zircon-type lutetium orthovanadate (I41/amd, no. 141), under 3 GPa pressure | DFT (PBEsol) | (V − V_0)/V_0 -1.923 %